{"formula": "N substituting for O in amorphous Al₂O₃ sandwiched between Ru(0001) electrodes", "case": "site in the amorphous Al₂O₃ film with 3 Al bonds, 5.6 Å from the electrode's outermost plane at interface 1, 10.5×10¹³ cm⁻²", "xc": "LAK", "remark": "one site in one model", "defect charge q for the Fermi level at that of the electrode [e]": -1, "defect-to-electrode electron transfer (Bader charge analysis)": -0.30, "net Bader charge of the N atom [e]": -2.47}
{"formula": "Ti_Hf in an amorphous HfO₂/amorphous SiO₂ stack between TiN(001) electrodes with 1.7 excess O per nm²", "case": "11.4 Å from the electrode's outer plane at interface 1 (with the amorphous HfO2) and 0.8 Å from the boundary between the oxides, in the amorphous HfO2, at a site bonded to 6 O, 8.6×10¹³ per cm²", "xc": "HSE06", "remark": "one site in one model; the charge is unsure", "defect charge q for the Fermi level at that of the electrode [e]": -1}